Simulation summary

Mg₇Pt₂Au₂ (space group Imm2, No. 44), substitutional lithium impurity at the magnesium site (next to 1 Au, 8 Mg and 3 Pt), 7.14% Li substitution / DFT (PBEsol) / density of electronic states g(E) within roughly 0.4 eV on either side of the Fermi level 0.337 states/eV per atom
Bi2Te3-type In2Te3 (space group R-3m), Au substituting for In, 12.5% Au / HSE06+D3(BJ) / density of electronic states g(E) within roughly 0.4 eV on either side of the Fermi level 0.303 states/eV per atom
ordered W₀.₅Mo₀.₅Rh (space group Pmm2, No. 25), neutral tungsten vacancy, periodic cell with 32 atoms / rMS-RPBEl / density of electronic states g(E) within roughly 0.4 eV on either side of the Fermi level 0.833 states/eV per atom
β-WB (space group Cmcm), Ti substituting for W, 1 in 14 / r²SCAN+SOC / density of electronic states g(E) within roughly 0.4 eV on either side of the Fermi level 0.350 states/eV per atom
PtCd₄ (space group I4/m, No. 87) / DFT (PBEsol) / density of electronic states g(E) within roughly 0.4 eV on either side of the Fermi level 0.255 states/eV per atom
Mn₂ZrCSi (space group Cmcm, No. 63), substitutional boron impurity at the carbon site, 1-in-6 replacement / DFT (PBEsol) / density of electronic states g(E) within roughly 0.4 eV on either side of the Fermi level 0.706 states/eV per atom / degree of spin polarisation around E_F -0.99 % / net spin magnetisation per cell 10.99 μ_B / largest local magnetic moment (spin contribution) 0.921 μ_B
CaLaGeSn (space group C2, No. 5) / AM05 / density of electronic states g(E) within roughly 0.4 eV on either side of the Fermi level 0.615 states/eV per atom
La2Ag3GaAl4 (space group P-4m2), neutral Al-on-La antisite, 30-atom cell / DFT (PBEsol) / density of electronic states g(E) within roughly 0.4 eV on either side of the Fermi level 0.458 states/eV per atom
ordered Hf₀.₆Zr₀.₄N (space group Cm, No. 8), neutral zirconium vacancy (site 2 of 2), periodic cell with 30 atoms / DFT (r2SCAN) / density of electronic states g(E) within roughly 0.4 eV on either side of the Fermi level 0.282 states/eV per atom
ScPd12Sn3 (space group P4/mmm) / DFT (r2SCAN) (remark: doubtful: the average over energy may be far from the value at the Fermi level itself, and can even change the other way) / density of electronic states g(E) within roughly 0.4 eV on either side of the Fermi level 0.392 states/eV per atom
Nb₈Co₁₂GaSiGe₂ (space group P3m1, No. 156) / SG4 / density of electronic states g(E) within roughly 0.4 eV on either side of the Fermi level 1.199 states/eV per atom
Ca3MgPd8 (space group R3m), Hf substituting for Ca (next to 3 Ca, 1 Mg and 12 Pd), 1 in 12 / DFT (PBEsol) / density of electronic states g(E) within roughly 0.4 eV on either side of the Fermi level 0.614 states/eV per atom